Simulation summary

r2SCAN gives a Ni$_{3}$Pt(001) slab (Pmmm, No. 47) (half a plane of Ni termination above Ni and Pt) a work function of 4.34 eV. r2SCAN with HSE06 band edges gives a Cl dopant on an O site ($\mathrm{Cl_{O}}$) in barium germanate (P2$_{1}$2$_{1}$2$_{1}$, No. 19) (site 4a at 0.24 0.62 0.68) a zero phonon line (hole capture at charge -1) of 3.22 eV, a relaxation energy (hole capture at charge -1) of 1.41 eV, a mean phonon energy (hole capture at charge -1) of 45 meV, a classical barrier to nonradiative capture (hole capture at charge -1) of 0.58 eV, an emission peak if radiative (hole capture at charge -1) of 1.81 eV and an emission width at 300 K (hole capture at charge -1) of 0.71 eV. r2SCAN gives a Ba$_{2}$Sr$_{3}$InAl$_{5}$(0001) slab (P$\bar{6}$m2, No. 187) (half a plane of SrIn termination above Ba) an outer atoms move out from slab middle (Sr) of 0.09 Å and an outer atoms move out from slab middle (In) of -0.50 Å. r2SCAN predicts that a Th$_{2}$AlH$_{4}$(101) slab (I4/mcm, No. 140) (H termination above Th) has a work function of 3.27 eV. r2SCAN gives a MnSi$_{4}$P$_{4}$(001) slab (P1, No. 1) (P termination above Si, P and Mn) a work function of 5.11 eV. HSE06 gives a disordered solid solution of La$_{3}$Nb$_{0.7}$Sb$_{0.3}$O$_{7}$ (Cmcm, No. 63) (remark: The cell didn't keep the structure that is given, since the atoms of one kind of site moved 0.17 Å together, so its values are those of a distorted form) a theoretical band gap of 4.58 eV. r2SCAN+rVV10 with HSE06 band edges gives a Se-on-Te antisite ($\mathrm{Se_{Te}}$) in CaYCuTeSe$_{2}$ (Cmcm, No. 63) (in the growth that favours it most) a formation energy with Fermi level at valence band top (charge 0) of 0.12 eV. r2SCAN with HSE06 band edges gives Li on Mg's site in Mg2Si2AsP3 (C2) (in the growth that favours it most) a formation energy with Fermi level in mid gap of 0.67 eV. r2SCAN predicts that P migration by the interstitial mechanism in GaSb (zinc-blende, charge +1) has a migration barrier (in all three dimensions) of 0.63 eV. r2SCAN+rVV10 predicts that CrTaSe$_{5}$ (P2$_{1}$/m, No. 11) has a layer net moment of 2.82 μB per formula unit, a layer thickness between outermost nuclei of 7.67 Å, a layer spacing in the crystal of 8.16 Å and a shortest contact between layers of 3.13 Å. r2SCAN gives a beta-Gd$_{2}$B$_{4}$O$_{9}$(100) slab (O termination above half a plane of B, O, Gd, O and 3 O) a moment within spheres of topmost atoms (Gd) of 6.84 μB. r2SCAN predicts that a Bi$_{6}$SeO$_{12}$(11$\bar{2}$0) slab (R$\bar{3}$, No. 148) (Bi termination above O and BiO, from the bulk band edges) has an ionization potential of 4.94 eV.